{"compound": "In2Se5", "space_group": "P21/m", "method": "r2SCAN+rVV10", "shear modulus [GPa]": 11, "Young's modulus [GPa]": 27}
{"compound": "NaNi2AlO6", "space_group": "P2/m", "method": "r2SCAN+U+rVV10", "shear modulus [GPa]": 40, "Young's modulus [GPa]": 101}
{"compound": "CsInTe2", "space_group": "C2/c", "method": "r2SCAN+rVV10", "shear modulus [GPa]": 6, "Young's modulus [GPa]": 16}
{"compound": "YNb2C3", "space_group": "P-3m1", "method": "DFT-r2SCAN", "shear modulus [GPa]": 177, "Young's modulus [GPa]": 426}
{"compound": "Ba2PdGe", "space_group": "P21/m", "method": "DFT-PBEsol", "shear modulus [GPa]": 10, "Young's modulus [GPa]": 27}
{"compound": "Sr4PdO5", "space_group": "I4/m", "method": "DFT-r2SCAN", "shear modulus [GPa]": 53, "Young's modulus [GPa]": 136}
{"compound": "Co2BeSi", "space_group": "Fm-3m", "method": "DFT-PBEsol", "shear modulus [GPa]": 147, "Young's modulus [GPa]": 368}
{"compound": "LaB6", "space_group": "Pm-3m", "method": "DFT-r2SCAN", "shear modulus [GPa]": 141, "Young's modulus [GPa]": 335, "measured": "Young's modulus = 400 GPa"}